Computed values

KTaWO6(011) slab in Ima2
functional: r2SCAN
E_surf: 0.66 J m⁻²